DFT results

Compound	Space group	Case	Functional	Remark	Result
germanium	Fd-3m	Sn replacing Ge at the 90° Lomer dislocation, Burgers vector 1/2⟨110⟩, line along ⟨110⟩, glide plane (001), core structure: 5/7 ring, one defect per 16.1 Å of line	HSE06 on r2SCAN geometries	not checked against measurements; an electronic state is unsure; the crystal between the cell's cores is strongly sheared	most stable charge state at the dislocation core with the Fermi level 12% of the way up the gap 0.00 e; thermodynamically stable defect charge state in bulk, EF at 12% of the band gap above the VBM 0.00 e
single Ru impurity in hydrogenated a-SiC with 42% H	-	Fermi level at mid-gap	HSE06 on r2SCAN geometries	not checked against measurements; the glass is a bond-switching model	charge state with the lowest formation energy 0.00 e
Sn dissolved interstitially in amorphous silicon nitride SiN:H with 20% H	-	Fermi level at mid-gap	DD-PBE0 on r2SCAN geometries	not checked against measurements; the glass is a bond-switching model; no lower charge was tried; the guest binds to a flaw of the glass in some cells	charge state with the lowest formation energy 0.00 e
Al dissolved interstitially in amorphous silicon nitride SiN:H with 20% H	-	Fermi level at mid-gap	r2SCAN+rVV10 on r2SCAN geometries	not checked against measurements; the glass is a bond-switching model; the guest binds to a flaw of the glass in some cells	charge state with the lowest formation energy 1 e
interstitial Cu in amorphous Al2SiO5	-	Fermi level at mid-gap	PBEsol on r2SCAN geometries	not checked against measurements; a learned potential made the glass	charge state with the lowest formation energy 1 e
extra lanthanum atom in fluorosilicate glass (SiOF) with F content of 7%	-	Fermi level at mid-gap	PBEsol on r2SCAN geometries	not checked against measurements; the glass is a bond-switching model	charge state with the lowest formation energy 1 e
an extra Li atom in amorphous SiBCN with 8% H	-	Fermi level at mid-gap	r2SCAN+rVV10 on r2SCAN geometries	not checked against measurements; the glass is a bond-switching model; the guest binds to a flaw of the glass in some cells	charge state with the lowest formation energy 1 e
extra Mg atom in amorphous phosphosilicate with eight Si per P	-	Fermi level at mid-gap	DD-PBE0 on r2SCAN geometries	not checked against measurements; the glass is a bond-switching model; no lower charge was tried	charge state with the lowest formation energy 2 e
interstitial La in amorphous InGaZnO4	-	Fermi level at mid-gap	DD-PBE0 on r2SCAN geometries	not checked against measurements; a learned potential made the glass	charge state with the lowest formation energy 3 e
an extra Ca atom in hydrogenated amorphous silicon carbonitride (SiCN:H) with 39% H	-	Fermi level at mid-gap	PBEsol on r2SCAN geometries	not checked against measurements; the glass is a bond-switching model; no lower charge was tried	charge state with the lowest formation energy 0.00 e
one extra Cu atom in carbon-doped silicon oxide (SiCOH) with a 1:3 methyl-to-Si ratio	-	Fermi level at mid-gap	HSE06 on r2SCAN geometries	not checked against measurements; the glass is a bond-switching model	charge state with the lowest formation energy 1 e
carborundum	F-43m	vacant Si site at the Si-core Lomer edge dislocation, Burgers vector 1/2⟨110⟩, line along ⟨110⟩, glide plane (001), core structure: 5/7 ring, one defect per 12.3 Å of line	HSE06 on r2SCAN geometries	not checked against measurements; the crystal between the cell's cores is strongly sheared; a neighbour fills the vacancy at the core or in the bulk	most stable charge state at the dislocation core with the Fermi level at mid-gap 1 e; lowest-formation-energy charge state in the bulk crystal, EF at midgap 2 e; +2/+1 charge-state transition energy at the dislocation core, referenced to the bulk valence band edge 1.03 eV; +1/0 charge-state transition energy at the dislocation core, referenced to the bulk valence band edge 1.81 eV; Fermi level above the bulk VBM at which the defect in the bulk changes between charge states +2 and +1 1.43 eV; Fermi level above the bulk VBM at which the defect in the bulk changes between charge states +1 and -1 2.13 eV
interstitial Ru in amorphous HfO2	-	Fermi level at mid-gap	HSE06 on r2SCAN geometries	not checked against measurements; a learned potential made the glass	charge state with the lowest formation energy 2 e
an extra Al atom in amorphous TiO2	-	Fermi level at mid-gap	DD-PBE0 on r2SCAN geometries	not checked against measurements; a learned potential made the glass	charge state with the lowest formation energy 3 e
interstitial Ca in amorphous Ta2O5	-	Fermi level at mid-gap	PBEsol on r2SCAN geometries	not checked against measurements; a learned potential made the glass	charge state with the lowest formation energy 2 e
extra Mg atom in organosilicate glass (SiCOH), CH2 bridge fraction 25%	-	Fermi level at mid-gap	PBEsol on r2SCAN geometries	not checked against measurements; the glass is a bond-switching model; no lower charge was tried	charge state with the lowest formation energy 0.00 e